Calculated properties

Within r2SCAN+D4, Hf3Te2 (space group I4/mmm) is found to have a ρ_calc of 10.43 g/cm^3, an energy relative to competing phases of -35 meV/atom and a N(EF) of 0.37 per eV per atom.

The (11-1) surface of NaInSi2O6 pyroxene was studied in DFT-r2SCAN, where its surface energy per unit area equals 0.94 J/m².

Within hybrid HSE06, Reuss's bound at 300 K, Pb3GeO8 (space group Immm) is found to have a HSE06 bulk modulus (Reuss average) at 300 K of 144.4 GPa.

Within r2SCAN+rVV10, the (103) surface of LiBiSnTe3 (space group Imm2) is found to have a surface energy per unit area of 0.34 J/m².